When an N vacancy near the interface of a Si3N4 layer on the polar faces of Al0.25Ga0.75N (3.7 Å into amorphous Si3N4 from interface 2 (N face, (000-1), of Al0.25Ga0.75N), site bonded to 3 Si) is calculated with DFT-HSE06 (remark: one site in one model; one charge is only metastable; the glass itself may hold the carrier; this method missed its lab check; includes rebonding), the vertical level above valence band of Al0.25Ga0.75N (charge +2 to +1) is 1.87 eV, the relaxation energy after the vertical transition (charge +2 to +1) is 1.45 eV and the mass-weighted displacement ΔQ between the charge states (+2/+1) is 2.3 amu^½ Å. We ran r²SCAN ΔSCF on r²SCAN+rVV10 geometries on an N atom (in C6H19AlN3; bonded to 2 C and Al; accepting an H bond from O) of reacted Al(NMe2)3 (turned into C6H19AlN3 (with H from the slab, on Al and O)) on OH-terminated amorphous Al2O3 (7.2 OH nm⁻²) (at a coverage of 0.90/nm²) (remark: its lab check passed, but had no case like this; one small patch, and a learned potential made the glass; the surface is metastable, as it has a lower form; other products may be lower) and found that its core-level N 1s binding energy (from the vacuum level of the adsorbate-free surface, calibrated to one measured line) is 403.37 eV. We ran HSE06 on r²SCAN geometries on an O atom (bonded to 1 In, 2 Ga and 1 Zn; to 2 Ga and 1 Zn without the defect; 3.46 Å from the defect) at interstitial H (charge -1; as a hydroxyl; nearest metals Ga at 2.4 Å, Ga at 2.6 Å, Zn at 2.9 Å, In at 2.9 Å and Zn at 3.0 Å) in amorphous InGaZnO4 (remark: such values missed their lab check; a learned potential made the glass; it may ionize in a larger cell; metals trap two of the electrons, and in HSE06 such forms are almost never as stable as charge +1; includes a lasting rearrangement of the glass) and found that its quadrupole coupling C_Q of ¹⁷O is 3.85 MHz. When a freestanding anatase-phase (I41/amd) TiO2 nanosheet with (001) faces and 6 cation layers (2×2 cell, with 1 × (O replaced by 2 F) on each face per 57 Å² cell) is calculated with r²SCAN on r²SCAN+rVV10 geometries (remark: not checked against measurements; these methods wrongly put other TiO2 phases below rutile), the energy relative to the bulk rutile (P42/mnm) phase and free HF and H2O at 0 K is 116.5 meV per cation and the energy of the crystal that it was cut from relative to the bulk rutile (P42/mnm) phase is -42.5 meV per cation. We ran r²SCAN+rVV10 on the etch step HF(g) → F (on 1 Ti) + H (on 1 Si) (HF breaking its H-F bond) on bare C54-TiSi2(001) (surface unit cell of 1.57 nm²) (remark: the surface is metastable, as it has a lower form) and found that its zero-point correction to the activation barrier (from the adsorbed state) is -0.10 eV, its zero-point correction to the transition-state energy (relative to the separated reactants) is -0.08 eV, its zero-point correction to the adsorption energy before reaction is 0.02 eV and its zero-point correction to the reaction energy (from the separated reactants to the product) is -0.01 eV. When single-atom P adsorbate on the Mo(321) facet is calculated with rev-vdW-DF2 (remark: this method missed its lab check), the formation energy (against PH3(g) and H2(g)) is -2.69 eV. When a 5-layer stack of WS2 in AbA CaC BcB CaC AbA stacking (atomic planes listed from the bottom, A/B/C for anions and a/b/c for cations) is calculated with r²SCAN+rVV10 (remark: not checked against measurements), the interlayer binding energy (per interface) is 22.31 meV/Å². When F2 on an initially clean (100) surface of Si0.5Ge0.5 with tilted (buckled) dimers in a p(2×2) arrangement (coverage 0.82 per nm², reacted: split into 2 × F (on Si), 1 F-F bond opened) is calculated with HSE06-D3//r²SCAN+rVV10 (remark: the same calculation in r2SCAN+rVV10 missed its lab check; one random arrangement of the alloy), the reactive adsorption energy from the gas (negative if exothermic) is -8.99 eV. When tricarbonyl(2,3-dimethylbutadiene)ruthenium adsorbed on a full inhibitor layer of acetylacetone (enol) (bound by Hacac → C5H7O2* + ½ H2; 2.5 per nm²) on Ru (0001), bare (1.57 nm² slab cell, gas phase at 10 Pa) is calculated with transition-state theory on r²SCAN+rVV10 (remark: not checked against measurements; it binds more strongly between the inhibitors; rates may be too high at low temperature; with estimated vibrations), the log10 of the equilibrium fractional coverage by the intact molecule, ignoring reactions (250 °C) is -7.8. We ran scalar-relativistic MP2 on the Sb–Pb pair (neutral atoms, isolated) (most stable electronic state found, E = 0 for the dissociated atoms) (remark: not checked against measurements; lacks spin-orbit coupling, which matters here) and found that its interaction energy (2 Å apart) is 2.747 eV, its interaction energy (2.2 Å apart) is -0.286 eV and its interaction energy (2.4 Å apart) is -1.685 eV. We ran r²SCAN+rVV10 on the reaction Mn(TMEDA)* + 2 Cl* → Mn vacancy + MnCl2(TMEDA)(g) (TMEDA = tetramethylethylenediamine) at a top Mn atom (originally bonded to 5 Cl) on MnCl2(10-14) (1.58 nm² cell) (remark: not checked against measurements) and found that its desorption energy of the etch product is 2.36 eV. We ran HSE06 (partly with r²SCAN force constants) + T-matrix and Boltzmann transport on a substitutional cobalt impurity at the boron site in zinc-blende BN (defect conc. 1E20/cm3, q = -1, 3 unpaired e⁻, excl. free-carrier scattering) (remark: the same calculation in r2SCAN missed its lab check on dopants that give free carriers; the defect's scattering is probably a little low; leaves out scattering by the defect's spin or reorientation) and found that its mean phonon-defect scattering rate from the force-constant change alone (3 THz) is 0.094 ns⁻¹, its mean phonon-defect scattering rate from the force-constant change alone (4 THz) is 0.31 ns⁻¹, its mean phonon-defect scattering rate from the force-constant change alone (6 THz) is 1.8 ns⁻¹, its mean phonon-defect scattering rate from the force-constant change alone (8 THz) is 7.9 ns⁻¹, its mean phonon-defect scattering rate from the force-constant change alone (12 THz) is 130 ns⁻¹ and its mean phonon-defect scattering rate from the force-constant change alone (16 THz) is 130 ns⁻¹. We ran DFT (LDA) on polar orthorhombic (Pca21) ZrO2 with Ti on 6.25% of the cation sites (biaxially strained (-1%) (001) film, single Zr30Ti2O64 SQS, coherent polarization reversal by exchange of the polar and nonpolar spacer layers) (remark: not checked against measurements) and found that its switching barrier is 39.7 meV per formula unit, its energy of the reversed state relative to the start, with the dopants left in place is 0.0 meV per formula unit and its spontaneous polarization (half the charge switched along c) is 60.0 μC/cm². We ran ωB97M-V/SMD//B3LYP-D4 with no outer waters on aqueous-phase [Cu(C3H4N2)(OH)] (linear, singlet, ligand bound by 1 ring N, protonated at ring N; ligand, in any protonation state: pyrazole) and found that its Wiberg bond order from Cu to the ligand's ring N is 0.28 and its Wiberg bond order from Cu to hydroxide is 0.30. When NbSi2 (P6222, #180) is calculated with RPBE (remark: not checked against measurements), the Schottky defect formation energy per formula unit (defects far apart) is 6.63 eV, the antisite pair formation energy (defects far apart) is 6.34 eV, the Nb Frenkel pair formation energy (defects far apart) is 7.88 eV and the Si Frenkel pair formation energy (defects far apart) is 5.42 eV. When one CO molecule in porous organosilica glass (SiCOH) with Me/Si = 2/3 (simulation cell: Si27C18O45H54) (TS geometry at one supercell's bottleneck, centred 3.02 Å from the nearest atom of the empty host, with a closest O–H contact of 2.97 Å) is calculated with r²SCAN+rVV10 (remark: the glass is a bond-switching model; a lower path may be missing; the top is approximate, as no saddle converged), the Bader charge of the molecule is 0.00 e, the bond length in the molecule is 1.136 Å, the largest displacement of an atom of the glass is 0.10 Å and the strain energy of the glass is 0.00 eV. We ran DFT-HSE06 on a Si atom (bonded to 1 P at 2.29 Å and 3 Si at 2.34 to 2.40 Å; bonded to the added P; 1.8 Å into the Si from the interface) at a Si dangling bond (backed by three Si) with P in place of the Si (charge 0; 0.5 Å into the Si from the interface) in a stack of HfO2 film on the Si(001) substrate (remark: one small model of the interface) and found that its intrinsic-atomic-orbital (IAO) charge of Si (ground state) is 0.03 e. We ran HSE06 on r²SCAN geometries on a Zn atom (bonded to 4 O; 3.16 Å from the defect) at interstitial H (charge +1; as a hydroxyl; nearest metals Zn at 2.3 Å, Ga at 2.4 Å, Ga at 2.7 Å, Zn at 2.8 Å and Zn at 3.2 Å) in In-Ga-Zn oxide (amorphous, 1:1:4 metal atomic ratio) (remark: such values missed their lab check; a learned potential made the glass; includes a lasting rearrangement of the glass) and found that its quadrupole coupling C_Q of ⁶⁷Zn is 23.2 MHz. When an N dangling bond (backed by three Ga) near the interface of Al2O3 on GaN(0001) (1.1 Å into the GaN from interface 2, the N face, (000-1), of GaN against Al2O3, total charge +1, reaction: among the atoms of N-H + H on an anion, a step that breaks N-H and O-H and forms N-H, Al-O and O-H) is calculated with DFT-r2SCAN (remark: one path at one site in one model; a more direct path may be much lower; not checked against measurements), the energy of the transition state relative to the neutral dangling bond alone, H2 in the gas and a hole at the valence edge of GaN is -2.32 eV. We ran PBE0-D3(BJ)/SMD//B3LYP-D4 on the breaking of the Sn-O bond in a cluster model of SnO2, Sn(OH)3-OSn(OH)3, on reaction with F⁻ in the aqueous phase (1 further explicit water, etchant at 1 mol/L, a path on which the metal first binds the new group) (remark: this method missed its lab check; in ωB97M-V/SMD it lies below a neighboring minimum, so is no barrier from that side; includes the metal's uptake of water; the metal may hold too few waters; with so few waters the separated reactants lie too high, so the etchant seems too reactive; forms with a further bridge, which can be much lower, were left out) and found that its Gibbs energy of the first transition state relative to the separated reactants (Sn-F forms and H transfer, 25 °C) is -46.2 kJ/mol. We ran r²SCAN+rVV10 on a short-circuited metal-ferroelectric-metal stack of orthorhombic Pca2_1 HfO2(001) with VO2-terminated SrVO3(001) on both sides (8 cation planes thick, cubic perovskite SrVO3 strained to fit the film, abrupt single-domain model, polarization counted from cubic fluorite) (remark: the same calculation in HSE06 missed its lab check; the electrode is strained by up to 7.2%; an electrode reconstructed; sensitive to spin) and found that its electron barrier (interface that the polarization points away from) is 2.49 eV, its electron barrier (interface that the polarization points toward) is 3.10 eV, its hole barrier (interface that the polarization points away from) is 2.51 eV and its hole barrier (interface that the polarization points toward) is 1.91 eV. We ran ωB97X-D3(BJ) on gaseous MoCl3(NH2)⁻ (quartet, anion of: amidotrichloromolybdenum) and found that its zero-point energy is 0.782 eV, its lowest harmonic wavenumber is 69 cm-1 and its highest harmonic wavenumber is 3662 cm-1. We ran PBEsol on rescaled r²SCAN geometries on a self-supporting film (orientation (100), thickness 0.76 nm) of Rh (Fm-3m, #225) (4 atomic planes, ordered array of 6.9 Cl adatoms per nm² on the upper surface, at 300 K, current flow in the [011] direction) (remark: not checked against measurements) and found that its ballistic conductance per width is 13.8 G₀/nm, its ballistic conductance per cross-sectional area is 1.41 ×10¹⁵ S/m², its ratio to the bulk's ballistic conductance per area is 0.606 and its ratio to the bulk's conductivity (at the same constant relaxation time) is 0.360. When an intermediate of the gas-phase oxidative addition Ir(CH2CHCH2)(CO)2 + H2 → IrH2(CH2CHCH2)(CO)2 (singlet, with both the old and the new bonds) is calculated with PW6B95-D3(BJ)//ωB97X-D3(BJ) (remark: not checked against measurements), the enthalpy at 298 K relative to the separated reactants is 33.8 kJ/mol.